Compound  Case  Method  Remark  E_removal (neutral S to infinite separation, unrelaxed) [eV]
monolayer MoS2  recoil ejection of S from the surface, kick 50° from the outward normal at a random open azimuth to the S atom, which has 3 S-Mo bonds to the surface and is outermost, 1.40 nm² cell at 0 K  HSE06 on r2SCAN geometries  not checked against measurements  6.08